First-principles data

Task: estimate the MACE-MPA-0 (machine-learned potential) result for monoclinic Hf2FeNi6 in C2/m.
Answer: formation energy -0.41 eV/atom

Task: estimate the r2SCAN result for PbCdSn2S4 in Imma (remark: doubtful: it includes the strain energy of another functional's geometry).
Answer: formation energy -0.51 eV/atom

Task: estimate the OFR2 result for monoclinic BiSbP2Te6 in Cm (remark: doubtful: it includes the strain energy of another functional's geometry).
Answer: formation energy 0.01 eV/atom

Q: What does vdW-DF3-opt1 give for trigonal KCdBiCl6 in P312 (remark: doubtful: it includes the strain energy of another functional's geometry)?
A: The formation energy is -1.43 eV/atom.

Task: estimate the r2SCAN result for Pt2Ag7 in P-62m.
Answer: formation energy 0.02 eV/atom

Task: estimate the HSE06 result for Fe4Co2PtNi9 in Pmmm.
Answer: formation energy -0.30 eV/atom

Task: estimate the MACE-MPA-0+D3(BJ) (machine-learned potential) result for a two-dimensional crystal of monoclinic CaOCl in C2/m (1 ML).
Answer: formation energy -2.44 eV/atom

Task: estimate the MS-PBEl result for monoclinic HfZrO3 in C2/m (remark: doubtful: it includes the strain energy of another functional's geometry).
Answer: formation energy -2.84 eV/atom

Task: estimate the PET-MAD-S 1.6 (machine-learned potential) result for Pd6CuGa5 in P2/m (remark: doubtful: it relaxed to a cell whose proportions differ from the given one's by over 8%).
Answer: formation energy -0.56 eV/atom

Q: What does PBEsol give for rhombohedral Y5Sc3As7P in R3m?
A: The formation energy is -1.51 eV/atom.

Q: What does LDA give for Hf2VC3 in P-3m1 (remark: doubtful: it includes the strain energy of another functional's geometry)?
A: The formation energy is -0.77 eV/atom.

Task: estimate the PET-OMAD-S (machine-learned potential) result for CsLiCl2 in P4/nmm.
Answer: formation energy -1.95 eV/atom

Q: What does r2SCAN give for Sr2Nb2O7 in C2/m?
A: The formation energy is -3.13 eV/atom.

Q: What does HSE06 give for tetragonal NbWMo3 in I4mm (remark: doubtful: it includes the strain energy of another functional's geometry)?
A: The formation energy is -0.07 eV/atom.

Q: What does PET-OMat-S (machine-learned potential) give for tetragonal Ti2MoSb in P4/mmm?
A: The formation energy is -0.31 eV/atom.

Task: estimate the r2SCAN result for hexagonal Zn3HgS4 in P6_3mc.
Answer: formation energy -0.77 eV/atom